Calculated properties

compound, symmetry, case, functional, remark, result
silicon carbide, P6_3mc, "interstitial Na at the Si core of the basal 30° Shockley partial, 4H polytype, Burgers vector 1/3⟨1-100⟩, line along ⟨11-20⟩, glide plane (0001), core structure: glide set, with its core atoms paired along the line, one defect per 12.3 Å of line", DFT (r2SCAN), -, "Na nearest-neighbour distance at the dislocation core (q = +1) 2.13 angstrom; Löwdin Q(Na), core site, charge state +1 0.81 e; distance of the lowest-energy site from the dislocation core centre, charge state +1 0.7 angstrom; percentage excess in Voronoi volume, in the pristine core, at its preferred site in charge state +1 7.5 %"
interstitial Na in organosilicate glass (SiCOH) with a CH3/Si ratio of 2/3, -, "total cell charge 0, mean over cells of the lowest-energy site", DFT (r2SCAN), this method missed its lab check; the glass is a bond-switching model; charge or spin leaves the guest in some cells, separation of the sodium atom from its closest neighbor 2.48 angstrom
an extra Na atom in amorphous InGaZnO4, -, "charge +1, mean over cells' lowest sites", DFT (r2SCAN), this method missed its lab check; a learned potential made the glass, separation of the sodium atom from its closest neighbor 2.24 angstrom
interstitial Na atom in organosilicate glass (SiCOH) with CH3:Si = 1:1, -, "total cell charge 0, mean over cells of the lowest-energy site", DFT (r2SCAN), this method missed its lab check; the glass is a bond-switching model, separation of the sodium atom from its closest neighbor 2.46 angstrom